DFT results

Cu_4 cluster on the clean m-WO3(001) surface, before reaction with the surface by rev-vdW-DF2 (remark: the same calculation in r2SCAN+rVV10 missed its lab check; the flat form isn't level) -> energy of the heaped or upright form less the flat-lying form 0.00 eV
pristine bixbyite In2O3(111), etch step *OH + *OH → *O + H2O(g) (H2O forming from OH and a neighbouring OH; once the site has reacted with 2 HBr), cell area 1.78 nm² by rev-vdW-DF2//r2SCAN+rVV10 (remark: not checked against measurements; other bonds change too; the initial surface may have a lower form) -> reaction energy (to the separated products, at the best site found) 2.00 eV
zinc blende AlN co-doped with 8.33% Be and 8.33% Si on the cation sites, no applied stress, one SQS realization with cell contents Al40Be4Si4N48 by DFT (PBEsol) (remark: not checked against measurements) -> energy relative to the wurtzite phase 16.8 meV per formula unit
Be-substituted AlP (F-43m, 3.12% Be occupancy on the Al site, 7.6×10²⁰ cm⁻³), periodically doped with neutral impurities, r2SCAN cell parameters from before doping, excluding SOC by TASK on r2SCAN geometries (remark: the same calculation in HSE06 missed its lab check) -> calculated change in the band gap on doping (between the host-like band edges) -0.023 eV
polar orthorhombic (Pca21) ZrO2 with Mg on 6.25% of the cation sites and compensating vacancies on 3.12% of the O sites, (111) film at 0% biaxial strain, one quasi-random Zr30Mg2O62 cell, uniform polarization reversal with oxygen crossing the cation planes, through Pbcm by r2SCAN+rVV10 (remark: not checked against measurements) -> switching barrier 152.2 meV per formula unit, energy of the reversed state relative to the start, with the dopants left in place 21.2 meV per formula unit, spontaneous polarization (half the charge switched along c) 72.3 μC/cm², spontaneous polarization (normal to the film) 41.8 μC/cm²
formation of the [Au(CH2N5)(OH)]⁻ anion by H⁺ release from aqueous [Au(CH2N5)(H2O)], ligand, in any protonation state: 5-aminotetrazolate by r2SCAN-D4/SMD//B3LYP-D4 with no outer waters and a literature proton hydration energy (remark: the same calculation in ωB97M-V/SMD missed its lab check; the method's mean absolute error on like measurements is 4.0 log units) -> pKa at 25 °C 3.9
zinc-blende GaAs in F-43m, Cr on Ga's site, in its lowest form at each charge by HSE06 hybrid DFT (remark: a charge isn't stable at this strain) -> transition level above the valence band top at -2% biaxial strain in the (001) plane in the most favourable orientation (+1/0) -0.083 eV, transition level above the valence band top at +2% biaxial strain in the (001) plane in the most favourable orientation (+1/0) -0.089 eV
elemental silicon (Si), Pt(Si)–N(Si) complex, spin-polarized, total moment 0 μB at charge state +1 and 1 μB at charge state 0 by DD-r2SCAN (remark: one charge is never the lowest (negative U); such values missed their lab check) -> vertical emission energy if radiative (electron capture at charge +1) 0.52 eV, vertical photoionization energy (electron release from charge 0) 0.76 eV, vertical emission energy if radiative (hole capture at charge 0) 0.39 eV, vertical photoionization energy (hole release from charge +1) 0.62 eV